First-principles data

compound	space group	theory	remark	result
Ti2MoCr	C2/m	DFT (r2SCAN)	-	net spin moment 0.00 Bohr magnetons per atom
LaO$_2$Zr	P3	DFT (r2SCAN)	the magnetic order is undecided	maximum local moment m$_{max}$ 0.05 Bohr magnetons; μ$_{0M}$ 0.01 T; modulus of the electron spin polarization P(E$_F$) 4 %
Ti6CN2	P42/mnm	PBEsol+DMFT at 600 K with a fixed double counting	-	magnetic-ion contribution to the states at the poorer edge of the DMFT gap (0 if there is no gap or a wide band sets it) 0.00 %
C$_3$MnTh$_2$Y	P4/mmm	DFT (r2SCAN)	-	incompressibility 118 GPa